{"formula": "Ba4 Cr2 S9 U1", "sg": "P321", "case": "(101̄0) slab, S-terminated, with a half layer of S and Ba beneath", "xc": "r2SCAN+rVV10", "μ_loc (topmost Cr atoms) [μ_B]": 2.55, "μ_loc (topmost U atoms) [μ_B]": 1.76}
{"formula": "Cr3 Cu2 Ge1 S8", "sg": "R3̄m", "case": "(0001) slab, terminated by a half layer of Ge, with Cu beneath", "xc": "r2SCAN", "μ_loc (topmost Cr atoms) [μ_B]": 2.60}
{"formula": "Co1 Ir4", "sg": "I4/m", "case": "(100) slab, terminated by a half layer of Co, with Ir beneath", "xc": "r2SCAN", "μ_loc (topmost Co atoms) [μ_B]": 2.15}
{"formula": "Fe3 Rh4 Zn1", "sg": "R3̄m", "case": "(0001) slab, terminated by a half layer of Zn, with Rh beneath", "xc": "r2SCAN", "μ_loc (topmost Rh atoms) [μ_B]": 0.92, "μ_loc (topmost Fe atoms) [μ_B]": 3.39}
{"formula": "Ge2 Na1 O6 V1", "sg": "C2/c", "case": "(110) slab, GeO-terminated, with O beneath", "xc": "r2SCAN+U", "μ_loc (topmost V atoms) [μ_B]": 0.71}
{"formula": "A15 Cr₃Ge", "case": "(110) slab, terminated by a half layer of Ge, with Cr beneath", "xc": "r2SCAN", "μ_loc (topmost Cr atoms) [μ_B]": 3.24}
{"formula": "Mo3 Si4 U2", "sg": "P2₁/c", "case": "(001) slab, terminated by a half layer of Mo, with U beneath", "xc": "r2SCAN", "μ_loc (topmost Mo atoms) [μ_B]": 0.16, "μ_loc (topmost U atoms) [μ_B]": 2.42}
{"formula": "Cr1 Fe2 Rh1", "sg": "I4/mmm", "case": "(101) slab, terminated by a half layer of Cr, with Fe beneath", "xc": "r2SCAN", "μ_loc (topmost Cr atoms) [μ_B]": 3.69, "μ_loc (topmost Fe atoms) [μ_B]": 3.14, "μ_loc (topmost Rh atoms) [μ_B]": 0.56}
{"formula": "FeVO₄·H₂O", "sg": "P1̄", "case": "(11̄0) slab, terminated by H (out of H2O), with OH (out of H2O) and O beneath", "xc": "r2SCAN+U", "μ_loc (topmost Fe atoms) [μ_B]": 3.87}
{"formula": "Cd1 Cu2 Gd2", "sg": "P4/mbm", "case": "(100) slab, Gd-terminated, with Cu beneath", "xc": "r2SCAN", "μ_loc (topmost Gd atoms) [μ_B]": 7.22}
{"formula": "CeRu2P2", "sg": "I4/mmm", "case": "(101) surface, ending in P over Ru", "xc": "r2SCAN", "μ_loc (topmost Ce atoms) [μ_B]": 0.88}
{"formula": "Al1 Co1 Pu1", "sg": "Amm2", "case": "(010) slab, Pu-terminated, with Co beneath", "xc": "r2SCAN", "μ_loc (topmost Pu atoms) [μ_B]": 4.98, "μ_loc (topmost Co atoms) [μ_B]": 1.20}
{"formula": "Ce1 Ru2 Si2", "sg": "I4/mmm", "case": "(101) slab, terminated by a half layer of Ce, with Ru beneath", "xc": "r2SCAN", "μ_loc (topmost Ce atoms) [μ_B]": 1.02}
{"formula": "NaNd2OsO6", "sg": "P21/c", "case": "(001) surface, ending in half a plane of Nd over O, O, O, NaOs, O, O, O, 2 Nd and O", "xc": "r2SCAN", "remark": "4f moments left out", "μ_loc (topmost Os atoms) [μ_B]": 1.31}
{"formula": "hexavanadium tridecaoxide", "sg": "Fmmm", "case": "(013) slab, terminated by a half layer of O, with O and O beneath", "xc": "r2SCAN", "μ_loc (topmost V atoms) [μ_B]": 0.78}
{"formula": "Al1 Mn1 S7 Sm3", "sg": "P6₃", "case": "(112̄0) slab, terminated by a half layer of S, with S (out of SmS₂), Sm, SmS (out of SmS₂), a half layer of S and Sm beneath", "xc": "r2SCAN", "remark": "4f moments left out", "μ_loc (topmost Mn atoms) [μ_B]": 4.00}
{"formula": "Te4 Ti5", "sg": "I4/m", "case": "(310) slab, Te-terminated, with Ti, Te and Ti beneath", "xc": "r2SCAN", "μ_loc (topmost Ti atoms) [μ_B]": 1.31}
{"formula": "CrB-type YCo", "sg": "Cmcm", "case": "(010) surface, ending in Y over Co", "xc": "r2SCAN", "μ_loc (topmost Co atoms) [μ_B]": 1.54}
{"formula": "Han purple (BaCuSi₂O₆)", "sg": "I4/mmm", "case": "(001) slab, terminated by a half layer of Ba, with CuO₄ beneath", "xc": "r2SCAN", "μ_loc (topmost Cu atoms) [μ_B]": 0.68}
{"formula": "V7O13", "sg": "P-1", "case": "(001) surface, ending in O over V2O, O and O", "xc": "r2SCAN", "μ_loc (topmost V atoms) [μ_B]": 0.81}
{"formula": "C₁₆H₁₂CoN₆S₂", "sg": "C2/c", "case": "(100) slab, terminated by a half layer of H, with H, C, C, H, C, C, a half layer of H and C beneath", "xc": "r2SCAN+rVV10", "μ_loc (topmost Co atoms) [μ_B]": 2.52}
{"formula": "C₆H₈Cl₂CuN₂", "sg": "C2/m", "case": "(001) slab, terminated by 2 H, with 2 H beneath", "xc": "r2SCAN+rVV10", "μ_loc (topmost Cu atoms) [μ_B]": 0.59}
{"formula": "Pu1 Sn3", "sg": "Pm3̄m", "case": "(110) slab, terminated by a half layer of Sn, with PuSn beneath", "xc": "r2SCAN", "μ_loc (topmost Pu atoms) [μ_B]": 5.24}
{"formula": "Al4 Fe3 Ni1", "sg": "P4/mmm", "case": "(104) slab, Al4 Fe3 Ni1-terminated, with Al4 Fe3 Ni1 beneath", "xc": "r2SCAN", "μ_loc (topmost Fe atoms) [μ_B]": 2.67}
{"formula": "Y2Ru2O7", "sg": "Fd-3m", "case": "(100) surface, ending in half a plane of Y2Ru2 over O", "xc": "r2SCAN", "μ_loc (topmost Ru atoms) [μ_B]": 0.28}
{"formula": "double perovskite Sr₂DyRuO₆", "case": "(101̄) slab, O-terminated, with O and O beneath", "xc": "r2SCAN", "remark": "4f moments left out", "μ_loc (topmost Ru atoms) [μ_B]": 1.37}
{"formula": "Cu3 O4 Sr1", "sg": "P4/mmm", "case": "(001) slab, terminated by a half layer of Sr, with Cu₃O₄ beneath", "xc": "r2SCAN", "μ_loc (topmost Cu atoms) [μ_B]": 0.54}
{"formula": "Ba4 Fe3 Se10", "sg": "P2₁/c", "case": "(010) slab, Se-terminated, with a half layer of Fe, Se, Se, Ba, Ba and FeSe₂ beneath", "xc": "r2SCAN+rVV10", "μ_loc (topmost Fe atoms) [μ_B]": 3.33}
{"formula": "F6 In1 V1 Zn1", "sg": "C2", "case": "(101̄) slab, F-terminated, with ZnInVF₄ beneath", "xc": "r2SCAN+U", "μ_loc (topmost V atoms) [μ_B]": 1.44}
{"formula": "As1 Mo1 O6 Sr1", "sg": "P312", "case": "(21̄1̄2) slab, O-terminated, with O, O and SrMoAs beneath", "xc": "r2SCAN+U", "μ_loc (topmost Mo atoms) [μ_B]": 0.00}
{"formula": "hydrazinium nickel sulfate", "sg": "P1̄", "case": "(010) slab, H-terminated, with O beneath", "xc": "r2SCAN+U+rVV10", "μ_loc (topmost Ni atoms) [μ_B]": 1.71}
{"formula": "Cu2 Mg1 O8 V2", "sg": "P2₁/c", "case": "(001) slab, O-terminated, with Mg beneath", "xc": "r2SCAN", "μ_loc (topmost Cu atoms) [μ_B]": 0.62}